First-principles data

PET-OMAD-S (machine-learned potential) run on ordered In0.6Ga0.4P0.2Sb0.8 (No. 44) finished: bulk modulus B = 48 GPa
PET-MAD-S 1.6+D3(BJ) (machine-learned potential) run on CsRbLiSb (P21/m) finished: bulk modulus B = 14 GPa
GGA-PBEsol run on AgAuK2S2 (No. 38) finished: bulk modulus B = 29 GPa
GGA-PBEsol run on Cu4MnSc5 (No. 123) finished: bulk modulus B = 95 GPa
PET-OMat-S (machine-learned potential) run on ZrPd5In4 (P4/mmm) finished: bulk modulus B = 100 GPa
GGA-PBEsol run on BrI3K2Te (No. 42) finished: bulk modulus B = 10 GPa
PET-OMat-S (machine-learned potential) run on BaCd2Pd2Sr2 (No. 15) finished: bulk modulus B = 32 GPa
GGA-PBEsol run on Ag2CuInSe4 (No. 121) finished: bulk modulus B = 55 GPa
GGA-PBEsol run on AgAlGaPd6 (No. 42) finished: bulk modulus B = 176 GPa
MACE-MPA-0 (machine-learned potential) run on AuPd8Sn2 (No. 71) finished: bulk modulus B = 132 GPa
GGA-PBEsol run on AgRhTe4 (No. 10) finished: bulk modulus B = 45 GPa
PET-OMAD-S (machine-learned potential) run on CuS2Zn (No. 115) finished: bulk modulus B = 81 GPa